Calculated properties

Compound; System; Functional; Remark; Standard deviation σ of ΔE_f(q = 0) over sites adjoining voids [eV]; Standard deviation σ of ΔE_f(q = -1) over sites adjoining voids [eV]
interstitial O2 in an amorphous In–Ga–Zn oxide with atomic ratio In:Ga:Zn = 2:1:3; E_F = E_CBM, with respect to O2(g); DFT-r2SCAN; "a learned potential made the glass; not checked against measurements, and a related check on crystals missed; without dispersion"; 0.48; 0.34